Ni3InSnS2 (R-3m)
functional: HSE06
density of states N(E) averaged over approximately E$_{F}$ ± 0.4 eV: 0.277 states/eV per atom

Pd$_{2}$B (Pnnm, no. 58), Ga at the Pd position, substituted fraction x = 1/16
functional: TM
density of states N(E) averaged over approximately E$_{F}$ ± 0.4 eV: 0.246 states/eV per atom

TaAu$_{5}$ (P4/mmm, no. 123)
functional: r²SCAN+SOC
density of states N(E) averaged over approximately E$_{F}$ ± 0.4 eV: 0.427 states/eV per atom

ordered PtSSe$_{0.75}$Te$_{0.25}$ (P3m1, no. 156), Ga at the Pt position (next to 6 Se), substituted fraction x = 1/12
functional: optB88-vdW
density of states N(E) averaged over approximately E$_{F}$ ± 0.4 eV: 0.224 states/eV per atom

Hf$_{3}$Co$_{4}$Si$_{4}$ (Immm, no. 71)
functional: r2SCAN
density of states N(E) averaged over approximately E$_{F}$ ± 0.4 eV: 0.599 states/eV per atom

Zr$_{4}$NiGa (P4/mcc, no. 124)
functional: r²SCAN+rVV10
density of states N(E) averaged over approximately E$_{F}$ ± 0.4 eV: 1.148 states/eV per atom

VCoSi (Pnma, no. 62)
functional: PBEsol
density of states N(E) averaged over approximately E$_{F}$ ± 0.4 eV: 0.766 states/eV per atom

Ca2RhAl3 (R-3m), Sr substituting for Ca, 1 in 8
functional: r2SCAN
density of states N(E) averaged over approximately E$_{F}$ ± 0.4 eV: 0.475 states/eV per atom

Ti$_{2}$Si$_{3}$ (P6$_{3}$/mmc, no. 194)
functional: r2SCAN
density of states N(E) averaged over approximately E$_{F}$ ± 0.4 eV: 0.489 states/eV per atom

Sr$_{2}$Cu$_{3}$Ga$_{4}$Ge (P-4m2, no. 115), Al at the Ge position, substituted fraction x = 1/4
functional: HSE06
density of states N(E) averaged over approximately E$_{F}$ ± 0.4 eV: 0.331 states/eV per atom

hexagonal pentatitanium trisilicide, Fe at the Si position, substituted fraction x = 1/12
functional: r2SCAN
density of states N(E) averaged over approximately E$_{F}$ ± 0.4 eV: 0.729 states/eV per atom

ZrOsAs (P31m, no. 157), Al at the As position (next to 6 Os and 3 Zr), substituted fraction x = 1/9
functional: MS-B86bl
remark: doubtful: the cells may differ in a second way, such as a distortion that only some of them made, so their differences needn't come from the stated change
density of states N(E) averaged over approximately E$_{F}$ ± 0.4 eV: 0.436 states/eV per atom